Relaxed structures from a DFT study of these cases:
- an O vacancy with added 2 H near the interface of orthorhombic HfO2(100) on amorphous SiO2
- an O vacancy near the interface of orthorhombic HfO2(100) on amorphous SiO2

They can include metastable forms and reference structures, such as a clean host or a free molecule. Learned potentials proposed many of the starting structures, and made any amorphous part.

A periodic cell (H2Hf50O173Si37, charge +1, net moment 1 μB), relaxed in r2SCAN:
262
Lattice="11.2608 0 0 0.0512 11.2991 0 0 0 25.829" pbc="T T T"
O 11.144 10.222 0.04
O 6.695 1.059 0.123
O 2.85 6.007 0.149
O 4.916 7.638 0.21
O 9.258 1.873 0.274
O 0.319 6.75 0.312
O 7.22 8.837 0.268
O 4.849 4.128 0.409
O 2.434 10.91 0.391
Hf 2.397 1.83 0.934
Hf 9.058 4.091 0.923
Hf 1.071 4.938 0.925
Hf 3.528 9.276 1.064
Hf 11.23 8.562 1.175
Hf 6.79 10.68 1.248
Hf 5.87 2.77 1.329
Hf 4.599 5.863 1.264
Hf 10.41 0.6 1.431
Hf 8.18 7.367 1.386
O 4.214 1.58 1.785
O 10.849 3.665 1.827
O 8.741 10.69 1.752
O 6.536 6.172 1.858
O 1.831 8.411 1.881
O 7.658 3.303 2.397
O 2.006 3.381 2.417
O 5.299 10.046 2.395
O 0.932 1.077 2.463
O 9.872 7.888 2.54
O 3.209 5.557 2.647
O 8.845 5.569 2.556
O 4.135 7.872 2.633
O 6.46 0.997 2.716
O 10.979 10.177 2.684
O 0.707 6.092 2.937
O 5.281 3.964 3.026
O 7.465 8.613 2.995
O 2.998 10.661 3.049
O 9.752 1.602 3.118
Hf 4.579 0.502 3.595
Hf 0.25 2.823 3.594
Hf 7.017 5.08 3.612
Hf 2.396 7.289 3.588
Hf 9.22 9.645 3.703
Hf 5.612 8.554 3.944
Hf 7.908 1.79 4.004
Hf 3.406 4.041 3.986
Hf 10.248 6.265 3.989
Hf 1.24 10.824 3.984
O 3.457 1.943 4.463
O 10.273 4.198 4.503
O 5.781 6.483 4.46
O 1.223 8.729 4.497
O 8.056 11.036 4.543
O 7.257 3.539 5.035
O 9.513 8.06 5.033
O 5.024 10.309 5.02
O 0.48 1.279 5.051
O 2.722 5.793 5.096
O 1.644 3.53 5.184
O 8.409 5.795 5.179
O 3.904 8.046 5.231
O 6.132 1.278 5.298
O 10.656 10.319 5.293
O 4.636 4.232 5.707
O 0.141 6.49 5.718
O 6.895 8.781 5.685
O 2.412 11.03 5.746
O 9.102 1.991 5.77
Hf 9.053 4.055 6.247
Hf 4.546 6.313 6.227
Hf 2.259 1.791 6.257
Hf 0.061 8.574 6.258
Hf 6.808 10.839 6.267
Hf 10.3 0.607 6.635
Hf 5.816 2.856 6.621
Hf 1.352 5.102 6.615
Hf 8.074 7.392 6.554
Hf 3.604 9.629 6.593
O 6.376 6.2 7.09
O 1.9 8.474 7.114
O 4.092 1.706 7.161
O 10.879 3.95 7.151
O 8.614 10.762 7.211
O 9.844 7.917 7.613
O 5.359 10.191 7.645
O 0.821 1.123 7.663
O 7.587 3.414 7.685
O 3.144 5.623 7.665
O 8.718 5.645 7.783
O 4.26 7.927 7.827
O 6.481 1.125 7.937
O 1.983 3.367 7.852
O 10.974 10.167 7.904
O 0.765 6.22 8.329
O 7.487 8.515 8.329
O 9.708 1.715 8.425
O 5.225 3.92 8.403
O 3.022 10.746 8.4
Hf 2.518 7.365 8.835
Hf 4.667 0.645 8.899
Hf 0.172 2.868 8.898
Hf 6.892 5.201 8.867
Hf 9.176 9.672 8.903
Hf 10.154 6.322 9.102
Hf 5.658 8.656 9.246
Hf 1.196 10.801 9.236
Hf 7.863 1.955 9.284
Hf 3.397 4.04 9.291
O 1.259 8.719 9.637
O 10.184 4.282 9.744
O 5.647 6.574 9.661
O 3.455 1.955 9.923
O 8.29 11.234 10.058
O 2.721 5.805 10.241
O 9.585 8.057 10.165
O 5.106 10.429 10.237
O 0.452 1.226 10.252
O 7.241 3.72 10.368
O 8.343 5.965 10.358
O 6.103 1.459 10.539
O 1.537 3.525 10.463
O 3.86 8.179 10.537
O 10.698 10.236 10.531
O 7.012 8.967 10.893
O 4.609 4.281 11.036
O 11.264 6.404 10.989
O 9.02 2.223 11.088
O 2.242 10.878 11.16
Hf 0.183 8.405 11.319
Hf 4.432 6.392 11.431
Hf 2.185 1.669 11.528
Hf 8.992 4.307 11.455
Hf 6.626 10.965 11.531
Hf 9.98 0.558 11.582
Hf 8.21 7.575 11.782
Hf 1.266 5.096 11.902
Hf 5.909 3.084 12.082
O 6.376 6.398 12.118
O 1.797 8.291 12.35
Hf 3.343 9.525 12.304
O 10.795 3.897 12.427
O 8.423 11.03 12.655
O 2.998 5.857 12.81
O 9.895 8.486 12.76
O 3.533 1.012 12.905
O 2.116 3.298 12.968
O 8.825 5.89 12.957
O 5.206 10.37 13.042
O 6.161 1.259 13.051
Si 11.117 2.429 13.114
O 7.506 3.873 13.154
O 4.618 7.76 13.157
O 10.913 10.723 13.361
Si 6.109 7.26 13.539
O 7.305 8.306 13.485
O 4.663 3.439 13.604
H 8.323 11.086 13.615
Si 4.846 0.542 13.739
O 0.775 5.845 13.745
H 0.326 11.126 13.938
Si 7.86 5.203 14.109
Si 10.312 9.314 14.081
Si 3.177 3.48 14.243
O 2.708 9.879 14.201
Si 2.255 6.094 14.307
O 6.529 6.056 14.585
O 0.069 2.568 14.697
O 0.334 8.721 14.803
O 2.871 4.827 15.095
O 9.137 9.591 15.146
O 2.54 7.405 15.19
Si 1.918 8.897 15.2
O 4.843 0.704 15.359
O 2.901 2.315 15.351
O 8.732 4.981 15.444
O 0.426 0.255 15.936
Si 11.161 1.788 16.086
Si 4.122 1.858 16.302
O 9.574 1.674 16.415
O 9.514 7.341 16.42
O 5.066 3.176 16.512
Si 9.174 8.912 16.649
Si 9.431 5.748 16.705
O 1.799 9.481 16.726
O 10.839 5.011 17.011
O 0.662 2.643 17.219
Si 0.576 10.453 17.158
O 7.519 3.047 17.261
O 7.747 9.112 17.411
O 10.417 9.665 17.381
Si 8.759 2.153 17.732
Si 6.066 3.552 17.726
O 3.672 1.408 17.805
Si 11.135 3.79 18.054
O 8.657 5.547 18.092
O 6.128 5.12 18.158
O 0.787 0.043 18.482
O 8.208 0.86 18.516
O 9.787 3.052 18.612
Si 7.053 8.881 18.891
O 5.601 2.679 19.006
Si 7.367 5.782 19.007
O 5.44 8.999 19.149
Si 4.253 1.828 19.286
O 0.743 4.281 19.295
O 7.339 7.357 19.295
O 1.292 6.86 19.649
Si 8.442 0.086 19.913
O 7.752 9.954 19.876
O 0.581 9.336 19.982
Si 0.335 10.915 19.965
O 4.653 0.494 20.082
O 10.047 11.183 20.167
O 3.318 2.663 20.337
Si 1.192 5.398 20.342
O 7.516 5.049 20.432
O 3.079 8.696 20.41
Si 1.546 8.195 20.533
Si 4.684 8.75 20.585
O 2.657 5.093 20.92
O 1.045 0.43 21.108
O 7.925 1.008 21.11
O 5.116 4.348 21.158
O 5.193 7.398 21.32
Si 3.605 3.894 21.392
O 0.188 5.479 21.617
Si 4.688 0.155 21.671
Si 6.602 4.62 21.693
O 5.092 9.89 21.666
O 1.027 7.917 22.049
O 7.231 3.279 22.308
O 3.284 0.398 22.377
Si 7.233 1.679 22.372
Si 1.716 0.646 22.544
O 5.744 1.071 22.479
O 6.492 5.764 22.837
Si 0.43 6.587 22.782
Si 5.452 7.006 22.872
O 3.422 3.648 22.994
O 1.424 2.128 23.128
O 4.066 6.68 23.623
O 10.331 6.728 23.638
O 8.081 1.352 23.725
O 6.156 8.214 23.719
O 1.227 10.876 23.65
O 1.592 6.194 23.822
Si 2.547 2.841 24.099
Si 2.795 6.941 24.624
O 3.336 1.733 24.954
O 2.623 8.469 25.134
Si 7.896 1.889 25.217
Si 10.125 6.414 25.229
Si 5.85 8.674 25.217
Si 1.132 11.059 25.234
O 1.882 3.568 25.455
O 10.622 4.761 25.485
O 7.407 3.392 25.58
O 5.175 10.095 25.607
O 0.58 1.229 25.759
O 8.581 5.87 25.787
O 9.625 7.964 25.818

A periodic cell (H2Hf50O173Si37, charge +1, net moment 1 μB), relaxed in r2SCAN:
262
Lattice="11.2608 0 0 0.0512 11.2991 0 0 0 25.829" pbc="T T T"
O 11.14 10.216 0.027
O 6.69 1.055 0.111
O 2.842 6.005 0.131
O 4.905 7.643 0.209
O 9.254 1.865 0.26
O 0.316 6.744 0.296
O 7.214 8.833 0.269
O 4.846 4.126 0.398
O 2.429 10.91 0.381
Hf 2.393 1.825 0.928
Hf 9.055 4.083 0.914
Hf 1.067 4.936 0.924
Hf 3.523 9.282 1.071
Hf 11.229 8.556 1.161
Hf 6.789 10.68 1.241
Hf 5.866 2.766 1.316
Hf 4.592 5.862 1.25
Hf 10.409 0.593 1.42
Hf 8.177 7.36 1.38
O 8.74 10.682 1.742
O 4.211 1.574 1.775
O 10.847 3.659 1.818
O 6.529 6.166 1.849
O 1.828 8.402 1.876
O 0.932 1.069 2.449
O 7.655 3.297 2.383
O 2.004 3.374 2.414
O 5.305 10.037 2.392
O 9.874 7.88 2.53
O 3.203 5.549 2.632
O 8.84 5.563 2.551
O 4.131 7.867 2.636
O 6.457 0.994 2.702
O 10.98 10.169 2.67
O 0.704 6.085 2.928
O 5.278 3.957 3.017
O 7.468 8.596 2.995
O 3.001 10.652 3.028
O 9.751 1.597 3.104
Hf 4.583 0.494 3.586
Hf 0.25 2.816 3.586
Hf 7.013 5.074 3.604
Hf 2.393 7.279 3.584
Hf 9.221 9.636 3.692
Hf 5.613 8.545 3.942
Hf 7.908 1.785 3.989
Hf 3.406 4.035 3.978
Hf 10.246 6.258 3.983
Hf 1.242 10.816 3.97
O 3.46 1.936 4.453
O 10.273 4.193 4.493
O 5.78 6.473 4.457
O 1.23 8.723 4.492
O 8.052 11.03 4.522
O 0.484 1.269 5.029
O 7.257 3.532 5.023
O 9.515 8.053 5.026
O 5.024 10.301 5.012
O 2.724 5.785 5.086
O 1.646 3.522 5.18
O 8.408 5.789 5.179
O 3.91 8.037 5.24
O 6.131 1.271 5.281
O 10.661 10.31 5.27
O 4.637 4.226 5.701
O 0.146 6.483 5.711
O 6.896 8.773 5.68
O 2.42 11.019 5.732
O 9.102 1.986 5.753
Hf 2.271 1.78 6.248
Hf 9.053 4.047 6.239
Hf 4.547 6.304 6.226
Hf 0.064 8.57 6.249
Hf 6.808 10.832 6.255
Hf 10.3 0.598 6.607
Hf 5.819 2.843 6.609
Hf 1.35 5.093 6.609
Hf 8.076 7.389 6.552
Hf 3.607 9.622 6.597
O 10.879 3.943 7.137
O 6.376 6.204 7.094
O 1.899 8.464 7.116
O 4.094 1.708 7.163
O 8.624 10.74 7.168
O 0.817 1.113 7.628
O 9.85 7.905 7.606
O 5.365 10.181 7.636
O 7.589 3.411 7.675
O 3.142 5.614 7.655
O 1.982 3.354 7.847
O 8.725 5.641 7.788
O 4.253 7.923 7.848
O 6.477 1.121 7.916
O 10.986 10.159 7.878
O 0.764 6.212 8.335
O 7.488 8.506 8.332
O 9.711 1.708 8.403
O 5.241 3.925 8.392
O 3.026 10.748 8.396
Hf 2.509 7.359 8.835
Hf 4.69 0.621 8.916
Hf 0.167 2.836 8.876
Hf 6.9 5.2 8.862
Hf 9.181 9.672 8.879
Hf 10.152 6.326 9.107
Hf 1.193 10.81 9.221
Hf 7.857 1.933 9.272
Hf 3.424 4.016 9.259
Hf 5.665 8.656 9.258
O 5.638 6.557 9.68
O 1.268 8.718 9.653
O 10.219 4.284 9.753
O 3.486 1.958 9.924
O 8.257 11.218 9.944
O 0.537 1.233 10.212
O 2.725 5.775 10.223
O 9.582 8.057 10.168
O 5.12 10.41 10.229
O 1.552 3.522 10.435
O 7.233 3.722 10.361
O 8.354 5.954 10.363
O 10.69 10.258 10.495
O 6.129 1.44 10.554
O 3.849 8.154 10.582
O 6.977 8.911 10.922
O 4.595 4.266 11.045
O 11.28 6.415 11.026
O 9.003 2.213 11.064
O 2.267 10.871 11.172
Hf 0.159 8.441 11.319
Hf 8.993 4.282 11.44
Hf 4.447 6.36 11.431
Hf 2.205 1.656 11.524
Hf 9.816 0.466 11.619
Hf 6.674 10.926 11.612
Hf 1.276 5.021 11.771
Hf 8.202 7.563 11.799
Hf 5.935 3.053 12.064
O 6.381 6.334 12.136
Hf 3.321 9.509 12.297
O 10.824 3.892 12.418
O 1.737 8.327 12.404
O 8.413 10.937 12.55
O 2.831 5.964 12.756
O 9.879 8.461 12.774
O 3.521 1.054 12.938
O 2.187 3.376 12.932
O 8.85 5.853 12.965
O 6.131 1.251 13.066
Si 11.115 2.372 13.053
O 5.157 10.353 13.058
O 7.548 3.823 13.152
O 4.606 7.651 13.221
O 10.911 10.705 13.319
O 7.294 8.239 13.514
O 4.725 3.496 13.603
Si 6.114 7.18 13.568
Si 4.826 0.53 13.755
H 0.397 11.065 13.826
O 0.743 5.827 13.881
Si 7.884 5.151 14.109
Si 10.244 9.352 14.076
Si 3.237 3.51 14.209
O 2.676 9.911 14.206
Si 2.327 6.156 14.315
H 0.138 5.376 14.483
O 0.057 2.6 14.643
O 6.549 5.977 14.608
O 0.278 8.758 14.813
O 2.956 4.889 15.052
O 2.485 7.456 15.213
Si 1.858 8.96 15.206
O 9.086 9.588 15.152
O 2.915 2.385 15.34
O 4.807 0.708 15.376
O 8.784 4.97 15.443
O 0.39 0.283 15.919
Si 11.147 1.822 16.038
Si 4.111 1.883 16.305
O 9.566 1.741 16.383
O 9.479 7.348 16.446
O 5.077 3.183 16.527
Si 9.133 8.928 16.646
Si 9.406 5.761 16.735
O 1.747 9.529 16.738
O 10.845 5.053 17.002
O 0.67 2.689 17.153
Si 0.513 10.497 17.157
O 7.522 3.054 17.307
O 7.706 9.115 17.411
O 10.367 9.691 17.384
Si 8.781 2.166 17.732
O 3.636 1.444 17.804
Si 6.063 3.551 17.755
Si 11.157 3.808 18.03
O 8.647 5.528 18.117
O 6.119 5.119 18.19
O 0.685 0.113 18.474
O 8.289 0.848 18.509
O 9.819 3.069 18.601
Si 7.03 8.884 18.891
O 5.588 2.667 19.023
Si 7.358 5.786 19.035
O 5.416 8.979 19.149
Si 4.226 1.833 19.289
O 0.777 4.29 19.265
O 7.346 7.364 19.301
O 1.287 6.863 19.631
Si 8.444 0.081 19.92
O 0.634 9.361 19.91
O 7.707 9.975 19.871
Si 0.314 10.925 19.965
O 4.612 0.485 20.069
O 3.307 2.673 20.349
Si 1.2 5.403 20.329
O 10.025 11.109 20.252
O 3.079 8.665 20.443
O 7.516 5.062 20.462
Si 1.535 8.199 20.515
Si 4.682 8.736 20.595
O 2.664 5.11 20.915
O 1.042 0.441 21.097
O 7.915 1.042 21.081
O 5.115 4.35 21.167
O 5.215 7.392 21.325
Si 3.601 3.905 21.398
O 0.187 5.476 21.597
Si 4.674 0.151 21.66
Si 6.597 4.623 21.716
O 5.089 9.888 21.662
O 0.956 7.939 22.012
O 7.224 3.281 22.327
O 3.277 0.394 22.377
Si 7.225 1.68 22.362
Si 1.709 0.649 22.538
O 5.736 1.071 22.455
Si 0.406 6.596 22.76
O 6.484 5.759 22.865
Si 5.453 7.009 22.882
O 3.41 3.663 22.998
O 1.42 2.131 23.121
O 4.058 6.696 23.619
O 10.311 6.712 23.625
O 1.218 10.876 23.638
O 8.072 1.336 23.712
O 6.156 8.22 23.722
O 1.583 6.227 23.791
Si 2.54 2.843 24.097
Si 2.783 6.954 24.616
O 3.333 1.733 24.945
O 2.611 8.478 25.134
Si 7.892 1.882 25.203
Si 10.119 6.405 25.22
Si 5.844 8.676 25.22
Si 1.128 11.054 25.223
O 1.875 3.565 25.453
O 10.619 4.755 25.477
O 7.406 3.386 25.565
O 5.171 10.098 25.608
O 0.576 1.225 25.747
O 8.576 5.861 25.782
O 9.62 7.956 25.808

A periodic cell (H2Hf50O173Si37, charge +1, net moment 1 μB), relaxed in r2SCAN:
262
Lattice="11.2608 0 0 0.0512 11.2991 0 0 0 25.829" pbc="T T T"
O 11.126 10.224 0.027
O 6.678 1.064 0.11
O 2.838 6.011 0.128
O 4.898 7.649 0.216
O 9.24 1.871 0.259
O 0.31 6.749 0.3
O 7.205 8.84 0.283
O 4.836 4.135 0.41
O 2.415 10.915 0.383
Hf 2.381 1.829 0.935
Hf 9.044 4.089 0.919
Hf 1.061 4.942 0.926
Hf 3.51 9.287 1.075
Hf 11.217 8.563 1.163
Hf 6.773 10.691 1.244
Hf 5.854 2.772 1.323
Hf 4.58 5.871 1.259
Hf 10.393 0.601 1.421
Hf 8.167 7.362 1.387
O 8.724 10.688 1.748
O 4.199 1.58 1.784
O 10.836 3.666 1.823
O 6.517 6.17 1.86
O 1.817 8.405 1.88
O 7.641 3.304 2.392
O 1.991 3.378 2.426
O 5.296 10.04 2.399
O 0.915 1.077 2.452
O 9.864 7.887 2.535
O 3.185 5.551 2.637
O 8.828 5.568 2.561
O 4.118 7.87 2.645
O 6.442 1.003 2.707
O 10.969 10.174 2.664
O 0.689 6.09 2.939
O 5.264 3.959 3.033
O 7.456 8.589 3.008
O 2.987 10.658 3.025
O 9.733 1.604 3.109
Hf 4.568 0.497 3.59
Hf 0.234 2.825 3.592
Hf 6.997 5.079 3.617
Hf 2.379 7.28 3.591
Hf 9.205 9.645 3.692
Hf 7.889 1.794 3.997
Hf 3.392 4.04 3.989
Hf 10.23 6.264 3.992
Hf 5.602 8.542 3.951
Hf 1.228 10.823 3.966
O 3.442 1.938 4.458
O 10.259 4.199 4.507
O 5.762 6.47 4.475
O 1.218 8.729 4.497
O 8.026 11.035 4.52
O 0.47 1.274 5.028
O 7.239 3.541 5.041
O 9.499 8.059 5.038
O 5.007 10.301 5.014
O 2.707 5.787 5.096
O 1.632 3.524 5.197
O 8.393 5.793 5.194
O 10.635 10.324 5.244
O 6.108 1.283 5.291
O 3.897 8.034 5.254
O 4.615 4.225 5.728
O 0.126 6.487 5.725
O 6.879 8.77 5.693
O 2.405 11.02 5.732
O 9.081 1.996 5.761
Hf 2.257 1.778 6.25
Hf 0.043 8.584 6.241
Hf 9.038 4.056 6.259
Hf 4.52 6.303 6.25
Hf 6.782 10.835 6.255
Hf 10.285 0.607 6.593
Hf 5.803 2.848 6.631
Hf 1.321 5.097 6.622
Hf 8.055 7.384 6.567
Hf 3.59 9.616 6.605
O 10.863 3.926 7.15
O 6.355 6.196 7.118
O 1.874 8.467 7.128
O 4.076 1.718 7.174
O 8.602 10.753 7.157
O 0.793 1.119 7.62
O 9.83 7.917 7.626
O 5.35 10.175 7.637
O 7.571 3.416 7.704
O 3.11 5.611 7.666
O 8.726 5.648 7.809
O 10.978 10.153 7.802
O 6.459 1.124 7.922
O 1.96 3.351 7.874
O 4.215 7.917 7.879
O 9.693 1.702 8.424
O 0.735 6.207 8.356
O 7.459 8.488 8.351
O 3.014 10.752 8.381
O 5.218 3.916 8.455
Hf 9.163 9.677 8.847
Hf 4.676 0.614 8.915
Hf 0.147 2.841 8.902
Hf 6.9 5.196 8.88
Hf 2.451 7.371 8.869
Hf 10.133 6.388 9.156
Hf 1.165 10.799 9.159
Hf 7.84 1.907 9.297
Hf 3.375 4.009 9.262
Hf 5.639 8.63 9.28
O 5.603 6.511 9.715
O 1.2 8.724 9.668
O 10.248 4.318 9.792
O 3.459 1.939 9.93
O 8.185 11.184 9.941
O 0.552 1.222 10.197
O 2.719 5.768 10.23
O 9.537 8.114 10.221
O 5.084 10.397 10.217
O 10.62 10.326 10.327
O 7.204 3.716 10.401
O 8.348 5.946 10.373
O 1.539 3.529 10.481
O 6.106 1.425 10.573
O 3.836 8.148 10.62
O 11.258 6.514 11.043
O 6.898 8.854 10.972
O 8.991 2.188 11.089
O 2.213 10.82 11.133
O 4.456 4.167 11.221
Hf 0.085 8.652 11.414
Hf 2.183 1.556 11.493
Hf 8.994 4.255 11.45
Hf 4.423 6.37 11.468
Hf 9.776 0.378 11.632
Hf 6.627 10.876 11.612
Hf 1.161 5.109 11.74
Hf 8.182 7.525 11.846
Hf 5.996 2.996 12.104
H 3.359 3.782 12.176
O 6.355 6.237 12.169
Hf 3.273 9.514 12.316
O 10.838 3.852 12.42
O 1.718 8.328 12.39
O 8.348 10.896 12.556
O 2.75 6.006 12.728
O 2.58 3.463 12.822
O 3.493 0.959 12.932
O 9.847 8.243 12.863
O 10.936 10.427 12.918
Si 11.154 2.317 13.036
O 8.832 5.777 12.957
O 6.094 1.196 13.082
O 5.155 10.285 13.073
O 7.618 3.719 13.194
O 4.593 7.533 13.295
Si 6.107 7.065 13.617
O 7.264 8.146 13.566
O 4.911 3.482 13.736
Si 4.796 0.454 13.771
O 0.757 5.717 13.916
Si 10.278 9.371 13.986
Si 7.918 5.069 14.134
O 2.738 9.872 14.236
Si 3.43 3.566 14.312
Si 2.32 6.178 14.31
H 0.143 5.309 14.54
O 0.147 2.616 14.608
O 6.571 5.862 14.644
O 0.274 8.8 14.816
O 3.068 4.961 15.043
O 9.127 9.66 15.083
O 2.422 7.455 15.237
Si 1.837 8.984 15.222
O 2.956 2.422 15.344
O 4.77 0.659 15.392
O 8.854 4.946 15.446
O 0.4 0.317 15.933
Si 11.194 1.856 16.015
Si 4.117 1.846 16.328
O 9.604 1.828 16.344
O 9.452 7.382 16.394
O 5.098 3.137 16.545
Si 9.129 8.977 16.568
Si 9.433 5.802 16.719
O 1.736 9.556 16.754
O 10.889 5.13 17.008
O 0.711 2.751 17.118
Si 0.492 10.525 17.152
O 7.54 3.043 17.334
O 7.694 9.158 17.339
O 10.346 9.715 17.363
Si 8.841 2.2 17.721
O 3.618 1.439 17.823
Si 6.08 3.53 17.772
Si 11.202 3.862 18.01
O 8.655 5.545 18.088
O 6.124 5.104 18.182
O 0.643 0.139 18.48
O 8.407 0.864 18.502
O 9.867 3.122 18.582
Si 7.039 8.916 18.828
O 5.588 2.651 19.037
Si 7.364 5.806 19.001
O 5.431 9.017 19.137
O 7.337 7.389 19.225
Si 4.215 1.835 19.308
O 0.828 4.325 19.25
O 1.345 6.89 19.64
O 7.74 9.989 19.812
Si 8.485 0.086 19.914
O 0.669 9.378 19.906
Si 0.327 10.937 19.977
O 4.579 0.48 20.081
Si 1.232 5.43 20.331
O 10.045 11.1 20.329
O 3.309 2.686 20.367
O 7.52 5.114 20.445
Si 1.571 8.227 20.528
O 3.113 8.707 20.477
Si 4.721 8.769 20.595
O 2.681 5.124 20.947
O 1.083 0.454 21.091
O 7.901 1.038 21.061
O 5.132 4.354 21.168
O 5.244 7.416 21.32
Si 3.617 3.916 21.416
O 0.195 5.506 21.581
Si 4.685 0.164 21.673
Si 6.615 4.648 21.7
O 5.152 9.914 21.665
O 0.971 7.961 22.018
Si 7.232 1.705 22.34
O 7.267 3.307 22.289
O 3.294 0.366 22.416
O 5.729 1.13 22.438
Si 1.726 0.65 22.544
Si 0.412 6.615 22.756
O 6.49 5.771 22.861
Si 5.461 7.023 22.878
O 3.435 3.672 23.017
O 1.445 2.137 23.124
O 4.061 6.713 23.611
O 10.317 6.721 23.626
O 1.203 10.888 23.64
O 8.059 1.358 23.704
O 6.16 8.227 23.733
O 1.585 6.236 23.788
Si 2.555 2.85 24.108
Si 2.785 6.962 24.612
O 3.34 1.743 24.965
O 2.609 8.484 25.137
Si 7.878 1.893 25.199
Si 10.114 6.41 25.22
Si 5.838 8.681 25.228
Si 1.114 11.063 25.224
O 1.873 3.571 25.46
O 10.611 4.76 25.481
O 7.393 3.395 25.57
O 5.162 10.104 25.613
O 0.565 1.234 25.751
O 8.57 5.866 25.786
O 9.612 7.959 25.811
